{"formula": "amorphous InGaZnO4 of low density (5.24 g/cm³)", "case": "O atom (bonded to 2 Ga and 1 Zn; 2.78 Å from the defect) at an O vacancy (charge +2; the missing O was bonded to 2 Ga and 1 Zn; nearest metals Ga at 2.3 Å, Ga at 2.8 Å, Zn at 3.4 Å and In at 4.0 Å)", "xc": "r²SCAN", "remark": "not checked against measurements; a learned potential made the glass; without the cell's charged background, about 0.2 eV higher per unit of positive charge; with the core hole its sign may differ", "initial-state O 1s binding-energy shift (relative to its element's mean in the defect-free film) [eV]": 0.88, "initial-state O 1s binding-energy shift (relative to the same atom without the defect) [eV]": 0.77}